Calculated properties

bare amorphous Al2O3, Cl atom (bonded to Si, and to Al of the surface) of intact adsorbed SiMe3Cl, coverage 0.90 per nm² by r2SCAN ΔSCF on r2SCAN+rVV10 geometries (remark: its lab check passed, but had no case like this; one small patch, and a learned potential made the glass; at best metastable, as a reacted form is lower) -> Cl 2p3/2 BE (vs. E_vac of the adsorbate-free surface, one-point calibration to experiment) 206.37 eV
a-GaZnO (Ga:Zn = 5:1), O atom (bonded to 2 Ga; to 3 Ga without the defect; 3.83 Å from the defect) at an O vacancy (charge +2; the missing O was bonded to 3 Ga; nearest metals Ga at 1.8 Å, Ga at 2.4 Å, Ga at 2.6 Å, Ga at 2.9 Å and Ga at 3.3 Å) by LAK on r2SCAN geometries (remark: such values missed their lab check; a learned potential made the glass; includes a lasting rearrangement of the glass) -> C_Q(¹⁷O) 5.37 MHz
silanol-terminated SiO2 (α-cristobalite, (101) face) with 4.9 single ≡Si–OH sites per nm², C atom (in C2H6OSSb; bonded to 3 H and C) of the adsorbed product of the step O-Sb(OEt)2* + H2S → O-Sb(OEt)(SH)* + EtOH (earlier: Sb(OEt)3 binds at O-H and loses OEt as EtOH), coverage 0.61 per nm² by r2SCAN ΔSCF on r2SCAN+rVV10 geometries (remark: not checked against measurements; the product may have lower forms) -> initial-state part of the C 1s shift (relative to C bonded to 3 H and C in gaseous Sb(OEt)3) 0.51 eV
m-hafnia, nearest-neighbor Nb_Hf–Lu_Hf pair, charge +1, spin 1/2, about C1 symmetry, nucleus: Lu with 7 O at 2.15 to 2.33 Å, part of the defect, 2.33 Å from the atom with the most spin by DD-PBE0 on HSE06 geometries (remark: the isotropic part lacks core polarization) -> isotropic hyperfine constant a_iso of lutetium-175 -22.0 MHz, anisotropic ¹⁷⁵Lu hyperfine constant b (A∥ = a + 2b) -0.77 MHz
bare Pnma-NiSi(010) (shortest cell edge along b), C atom (bonded to H, C and N, and to Ni of the surface) of intact adsorbed pyrrole, coverage 0.89 per nm² by r2SCAN+rVV10 (remark: the thin slab distorts; the surface is metastable, as it has a lower form) -> bonded C–H distance 1.08 Å, bonded C–C distance 1.38 Å, bonded C–N distance 1.48 Å, d(C–Ni_surf) 2.05 Å, height z (z = 0 at the top heavy atom of the adsorbate-free surface) 2.1 Å
4H-SiC(0001) slab whose top-layer Si atoms are each capped with a single H, etch step (*C)SiF3 + HF(g) + H2O(g) → *CH + H2O(g) + SiF4(g) (HF breaking the last Si-C back bond, with H2O as the proton's relay; once the site has reacted with 2 HF), 0.98 nm² cell by r2SCAN+rVV10 (remark: may include the relief of strain in an etched pit; on the hexagonally stacked one of this polytype's two terraces) -> zero-point vibrational energy (ZPVE) correction to the reaction energy, with reactants and products at infinite separation 0.08 eV
interstitial C atom close to the interface between SiO2 and 4H-SiC(1-100), 1.0 Å into the amorphous SiO2 from interface 2, bonded to 1 C + 3 Si at charge +2, bonded to 1 C + 2 Si at charge -2 by r2SCAN meta-GGA (remark: one site in one model; one charge is only metastable; includes a wider rearrangement of the stack; the defect moves or rebonds away from this site; not converged with the cell's size; the same calculation in HSE06 missed its lab check) -> (+1/0) charge transition level above the VBM of 4H-SiC -0.31 eV, (0/-1) charge transition level above the VBM of 4H-SiC 3.47 eV
Ir(CH2CH)(C2H4)(acac)(ads) → Ir(CH2CH)(C2H4)(ads) + acac(ads) on Ir(100), acac: acetylacetonate by RPBE//rev-vdW-DF2 (remark: the saddle has no imaginary mode on a rigid slab; the barrier may be too low, as DFT didn't follow the whole path) -> reaction barrier measured from the adsorbed reactant 0.67 eV